According to r2SCAN, monoclinic Li₂Si₂O₅·10H₂O [#5] has a B0 of 28 GPa.
At the r2SCAN level, hexagonal Co₂BeB [#187] shows a B0 of 200 GPa.
At the r2SCAN level, TiMn2 [P63/mmc] shows a B0 of 88 GPa.
At the r2SCAN+U level, tetragonal TiIrSiO₆ [#102] shows a B0 of 276 GPa.
At the r2SCAN level, Ti4BN2 [Cmcm] shows a B0 of 232 GPa.
At the r2SCAN+U level, triclinic CaLa₃Mn₂TiNbO₁₂ [#1] shows a B0 of 154 GPa.
According to r2SCAN, rhombohedral lithium hexafluoroantimonate(V) [#148] has a B0 of 19 GPa.
According to r2SCAN, alpha-MgH2 [P42/mnm] has a B0 of 53 GPa. Measurements on it find a bulk modulus of 45 GPa (TiO2 type).
At the PBEsol level, MoPt2-type CrNi₂ shows a B0 of 225 GPa.
At the r2SCAN level, orthorhombic Ti₅CrB₉ [#63] shows a B0 of 246 GPa.
According to r2SCAN+rVV10, monoclinic Al₄(P₂S₆)₃ [#5] has a B0 of 33 GPa.
According to r2SCAN+rVV10, orthorhombic stannous oxide [#61] has a B0 of 20 GPa. When SnO (P4/nmm) is measured, the bulk modulus is 35 GPa.